Simulation summary

Sr₂InIrO₆ [Fm3̄m] by r²SCAN -> net magnetization 0.20 μB/atom
PuSi₂ [P6/mmm] by r²SCAN -> elastic stiffness constant C11 194 GPa, elastic stiffness constant C12 98.2 GPa, elastic stiffness constant C13 46.3 GPa, elastic stiffness constant C33 155 GPa, elastic stiffness constant C44 90.3 GPa
Mg2Ag3Ga2 [C2/m] by r²SCAN -> hyperbolic window width 0.00 eV, mean ε2 over 800–2500 nm (interband only, no Drude term) 31
KYMgSe₃ [Cmcm] by r²SCAN+rVV10 -> mean atomic volume 28.1 Å³ per atom
BaAu₆Ge₂ [P4/mmm] by r²SCAN -> average Ba Bader charge 1.35 e, average Au Bader charge -0.27 e, average Ge Bader charge 0.13 e
inverse weberite MnVF₅·2H₂O by HSE06 -> max abs(m) in Mn atomic spheres 4.30 μ_B, max abs(m) in V atomic spheres 1.54 μ_B
PtRhSbO₆ [P3̄1c] by r²SCAN -> elastic stiffness constant C11 392 GPa, elastic stiffness constant C12 169 GPa, elastic stiffness constant C13 155 GPa, elastic stiffness constant C33 229 GPa, elastic stiffness constant C44 127 GPa, elastic stiffness constant C15 -8.4 GPa
Ti13O22 [P-1] by r²SCAN+U -> energy above the convex hull 38 meV/atom, volumetric mass density 3.89 g cm⁻³
Rh2CoSn [I4/mmm] by r²SCAN -> lightness (L*) 74, CIE 1976 a* coordinate 4, CIELAB yellow-blue coordinate b* -3, CIELAB chroma C* 5
La3NS3 [Pnma] by r²SCAN -> bandgap pressure coefficient α_P -113 meV/GPa, calculated volume deformation potential of the band gap a_V 5.61 eV, calculated direct-gap volume deformation potential a_V 4.01 eV, bulk modulus (K) 49.7 GPa
MgCu₃ [P6₃/mmc] by r²SCAN -> lightness (L*) 90, CIE 1976 a* coordinate 2, CIELAB yellow-blue coordinate b* 9, CIELAB chroma C* 10
TaPd₁₂Cu₆ [R3̄] by r²SCAN -> average Bader volume of Ta 12.3 Å³, average Bader volume of Pd 15.4 Å³, average Bader volume of Cu 11.5 Å³
LiCe2NiS5 [Cmc21] by r²SCAN -> Ce 5d partial density of states at the Fermi level per eV per Ce atom 0.044, Ce 4f partial density of states at the Fermi level per eV per Ce atom 2.85, Ni 3d partial density of states at the Fermi level per eV per Ni atom 0.37, S 3p partial density of states at the Fermi level per eV per S atom 0.13
AcI2F [R3m] by r²SCAN+rVV10 -> m_h* (ab plane) 1.7 mₑ, hole effective mass along c 1.9 mₑ
C₂₂H₃₀FeO₄ [P1̄] by r²SCAN+rVV10 -> bandgap pressure coefficient α_P 30.5 meV/GPa, calculated volume deformation potential of the band gap a_V -0.34 eV, calculated direct-gap volume deformation potential a_V -0.34 eV, bulk modulus (K) 11.1 GPa
C₅H₂S₄ [P2₁2₁2₁] by HSE06 -> calculated E_g 2.45 eV